DFT results

Calculations on C on N's site next to Ti on Al's site in wurtzite AlN in P63mc (charge +1, spin 1/2, about C3v symmetry, nucleus: Al with 4 N at 1.89 to 1.90 Å, 2.97 Å from the atom with the most spin) with hybrid DFT (HSE06) (remark: the isotropic part lacks core polarization) yield a principal ²⁷Al hyperfine value (smallest in size) of 8.67 MHz, a principal ²⁷Al hyperfine value (middle in size) of 8.67 MHz and a principal ²⁷Al hyperfine value (largest in size) of 9.86 MHz.